Computed values

According to r2SCAN+rVV10//rev-vdW-DF2, the reaction cyclo[C(C(CH2)(CH3))CHCHC(CH3)(O)CHCH]* → cyclo[C(C(CH)(CH3))CHCHC(CH3)(O)CHCH]* + H* on Ru(10-11) (remark: not checked against measurements) has a ΔE_rxn (species adsorbed separately) of -0.26 eV.
At the r2SCAN+rVV10//rev-vdW-DF2 level, CH2C(O)O* → CH2* + CO2* on Co(0001) (remark: not checked against measurements) shows a ΔE_rxn (species adsorbed separately) of 0.78 eV.
At the rev-vdW-DF2 level, AlH(CH3)Br* → AlHBr* + CH3* on Al-terminated Al3Ti(110) (remark: this method puts whole depositions too far uphill) shows a ΔE_rxn (species adsorbed separately) of 0.45 eV.
According to optB88-vdW//rev-vdW-DF2, the reaction SiC* → C* + Si* on Al-terminated γ-TiAl(110) (remark: not checked against measurements) has a ΔE_rxn (species adsorbed separately) of 0.53 eV.
At the r2SCAN+rVV10//rev-vdW-DF2 level, the elementary step *H2O + *I → *HI + *OH on the Si-terminated (011) surface of PtSi (b < a < c setting) (remark: not checked against measurements) shows a ΔE_rxn (species adsorbed separately) of 0.49 eV.
According to r2SCAN+rVV10, the reaction [C2H3O2]* + Mo(C6H6)2 → [C2H3O2]Mo(C6H6)* + C6H6 at a full inhibitor layer of acetic acid (bound by AcOH → C2H3O2* + ½ H2; 5.6 per nm²) on bare TiN(100) surface (1.78 nm² supercell) (remark: not checked against measurements; a structure isn't fully relaxed) has a ΔE, separated reactants → adsorbed products of 1.41 eV and a reaction energy from the separated reactants to the separated products of 1.92 eV.
At the optB88-vdW//r2SCAN+rVV10 level, the reaction aniline → NHPh* + H* (by N-H scission, on the surface's metal atoms) on (110)-oriented W with a (2×1) superstructure of O in threefold hollows (one O per two surface W atoms) (1.13 nm² supercell) (remark: not checked against measurements) shows a ΔE, separated reactants → adsorbed products of -1.66 eV.
According to ωB97M-V//r2SCAN+rVV10, the reaction O-H* + HfCp2Me2 → O-Hf(C5H5)2Me* + CH4 (HfCp2Me2 = bis(cyclopentadienyl)dimethylhafnium) on a-SiO2 with an OH site density of 4.1 sites/nm² (1.45 nm² supercell) (remark: not checked against measurements; one patch of a glass that a learned potential made; the slab has a lower form) has a ΔE, separated reactants → adsorbed products of -2.77 eV, a reaction energy from the separated reactants to the separated products of -2.59 eV and an E_des of the gaseous product of 0.18 eV.
According to r2SCAN+rVV10//rev-vdW-DF2, NH decomposition (NH* → H* + N*) over Ir(111) already covered by 5.8 NH per nm² (surface cell area 1.03 nm²) (remark: not checked against measurements) has a ΔE_rxn (species adsorbed separately) of -0.04 eV.
According to optB88-vdW//r2SCAN+rVV10, the reaction Si-H* + MoCp2H2 → Si-MoH2(C5H5)* + CpH (MoCp2H2 = bis(cyclopentadienyl)dihydridomolybdenum) on dimerized Si(100)-(2×1) surface saturated with one H atom per dimer atom (1.18 nm² supercell) (remark: not checked against measurements) has a ΔE, separated reactants → adsorbed products of 0.48 eV, a reaction energy from the separated reactants to the separated products of 1.77 eV, a ΔE_rxn (separated reactants → separated products, surface annealed) of 0.74 eV and an E_des of the gaseous product of 1.29 eV.
At the optB88-vdW//rev-vdW-DF2 level, Mo(PF2)(PF3)2* → Mo(PF3)2* + PF2* on Mo(110) (remark: this method puts whole depositions too far uphill) shows a ΔE_rxn (species adsorbed separately) of -1.02 eV.
According to optB88-vdW//rev-vdW-DF2, CH2NC* → CH2* + CN* on Si-terminated NiSi2(111) (remark: not checked against measurements) has a ΔE_rxn (species adsorbed separately) of -0.09 eV.
At the r2SCAN on r2SCAN+rVV10 geometries level, the reaction As-As + H2O → As-OH + H-As of one molecule with one As-As bond in amorphous As2Se3 (lowest found in a search over such bonds) (remark: the same calculation in r2SCAN+rVV10 missed its lab check on reaction energies; a learned potential made the glass) shows an energy of reaction from the separated gas molecule and glass, negative when energetically favored of 0.48 eV.
According to r2SCAN+rVV10//rev-vdW-DF2, the decomposition of adsorbed BHOCH(CH2N(CH3)2)(CH3) to adsorbed 1-dimethylamino-2-propoxide and adsorbed BH on Cu(111) (dmap: 1-dimethylamino-2-propoxide) (remark: not checked against measurements) has a ΔE_rxn (species adsorbed separately) of 0.92 eV.
According to rev-vdW-DF2, the elementary step CHC* → CH* + C* on Al3Sc(111) with mixed Al/Sc termination (remark: not checked against measurements; an adsorbed atom has sunk below the surface) has a ΔE_rxn (species adsorbed separately) of -0.34 eV.
At the HSE06-D3(BJ)//r2SCAN+rVV10 level, the reaction O-H* + SiMe3(NMe2) → O-SiMe3* + HNMe2 (SiMe3(NMe2) = (dimethylamino)trimethylsilane) on amorphous Si2N2O with surface coverages of 1.7 nm⁻² for NH2, 3.4 nm⁻² for OH and 3.4 nm⁻² for NH (1.18 nm² supercell) (remark: not checked against measurements; its edge-sharing tetrahedra may be unusually reactive; one patch of a glass that a learned potential made; the slab has a lower form) shows a ΔE, separated reactants → adsorbed products of -1.43 eV, a reaction energy from the separated reactants to the separated products of -1.04 eV and an E_des of the gaseous product of 0.40 eV.
At the RPBE//rev-vdW-DF2 level, the reaction CH2N* → CH2* + N* on Ru/Si-terminated CsCl-type RuSi(110) (remark: not checked against measurements) shows a ΔE_rxn (species adsorbed separately) of 1.11 eV.
At the rev-vdW-DF2 on r2SCAN+rVV10 geometries level, the reaction P=O + H2O → P(OH)-OH of one molecule with one P=O bond in borophosphosilicate glass with three B and two P to 14 Si (modelled as Si28B6P4O75) (at one 1.45 Å bond picked as typical, with the attacked P bonded to O at 1.45, O at 1.57, O at 1.57 and O at 1.58 Å, and the double bond's O to P at 1.45 Å, the 1st of 2 such) (remark: the same calculation in r2SCAN+rVV10 missed its lab check on reaction energies; the glass is a bond-switching model) shows an energy of reaction from the separated gas molecule and glass, negative when energetically favored of -0.01 eV.
According to HSE06-D3(BJ)//r2SCAN+rVV10, the reaction O-H* + Hf(MeCp)2Me(OMe) → O-Hf(MeCp)2Me* + MeOH (Hf(MeCp)2Me(OMe) = methoxo(methyl)bis(methylcyclopentadienyl)hafnium) at a full inhibitor layer of aniline (bound by aniline + OH* → C6H6N* + H2O; 4.2 per nm²), less one molecule per cell, on a-HfO2 with an OH site density of 6.7 sites/nm² (1.19 nm² supercell) (remark: not checked against measurements; a surface atom is drawn up, over an unknown barrier; one patch of a glass that a learned potential made) has a ΔE, separated reactants → adsorbed products of 0.71 eV and a reaction energy from the separated reactants to the separated products of 1.14 eV.
According to HSE06-D3(BJ)//r2SCAN+rVV10, the reaction [C4H11O3Si]* + Mo(CO)6 → [C4H11O3Si]Mo(CO)5* + CO at a full inhibitor layer of butyltrihydroxysilane (bound by Si(nBu)(OH)3 + NH2* → SiC4H11O3* + NH3; 3.4 per nm²), less one molecule per cell, on a-Si3N4 slab terminated by NH2 (4.3 nm⁻²) and NH (4.3 nm⁻²) (1.16 nm² supercell) (remark: not checked against measurements; its edge-sharing tetrahedra may be unusually reactive; one patch of a glass that a learned potential made; the reference layer relaxed to a lower form; the slab has a lower form) has a ΔE, separated reactants → adsorbed products of 0.10 eV.
According to HSE06-D3(BJ)//r2SCAN+rVV10, the reaction O-H* + HfCl4 → O-HfCl3* + HCl at a full inhibitor layer of 3-hexyne (bound by hexyne + H* → C6H11*; 2.7 per nm²) on amorphous MoO3 slab with a surface OH density of 4.1 per nm², modeling the native oxide on molybdenum (1.46 nm² supercell) (remark: not checked against measurements; one patch of a glass that a learned potential made) has a reaction energy from the separated reactants to the separated products of 0.55 eV.
According to RPBE//rev-vdW-DF2, the reaction Rh(cod)(Cp)* + O* → Rh(cyclo[CCHCHCHCH])(cod)* + OH* on Rh(211) (cod: 1,5-cyclooctadiene) (remark: this method puts whole depositions too far uphill) has a ΔE_rxn (species adsorbed separately) of -1.61 eV.
At the ωB97M-V//r2SCAN+rVV10 level, the reaction O-H* + O-Zr(NMe2)3* → (O)2Zr(NMe2)2* + HNMe2 (later ligand exchange; following O-H* + Zr(NMe2)4 → O-Zr(NMe2)3* + HNMe2; the grafted Zr is bonded to two O of the surface) on hydroxylated m-ZrO2(-111) with 4.5 bridging OH groups per nm² (1.33 nm² surface cell) (remark: not checked against measurements; other bonds change too) shows a ΔE_rxn (separated products) of 1.71 eV and a desorption energy of the gas-phase product of 0.98 eV.
At the rev-vdW-DF2 level, the reaction CH3CH2CH2* → CH3CHCH2* + H* on Al/Rh-terminated RhAl(110) (remark: not checked against measurements) shows a ΔE_rxn (species adsorbed separately) of -0.43 eV.